r2SCAN predicts that an O atom (bonded to 3 In and 1 Ga; 3.62 Å from the defect) at an O vacancy (charge 0; the missing O was bonded to 2 In and 2 Ga; nearest metals Ga at 1.3 Å, In at 1.9 Å, In at 2.2 Å, Ga at 2.6 Å and Ga at 3.6 Å) in amorphous In-Ga oxide (In:Ga = 1:1) (remark: not checked against measurements; a learned potential made the glass; with the core hole its sign may differ) has an O 1s binding energy shift without final-state effects, relative to the O average in the defect-free film of 0.20 eV and an O 1s BE shift (initial state only, same atom, defective minus pristine) of -0.21 eV.
r2SCAN gives an O atom (bonded to 2 In, 1 Ga and 1 Zn; 3.00 Å from the defect) at an O vacancy holding two H (charge +2; as one H on metal and a hydroxyl; the missing O was bonded to 1 In, 2 Ga and 1 Zn; nearest metals Ga at 1.7 Å, Zn at 2.0 Å, In at 2.2 Å, Ga at 2.9 Å and In at 3.8 Å) in non-crystalline In–Ga–Zn oxide with [In]:[Ga]:[Zn] = 2:1:1 (remark: not checked against measurements; a learned potential made the glass; without the cell's charged background, about 0.2 eV higher per unit of positive charge; with the core hole its sign may differ) an O 1s binding energy shift without final-state effects, relative to the O average in the defect-free film of 0.30 eV and an O 1s BE shift (initial state only, same atom, defective minus pristine) of 0.26 eV.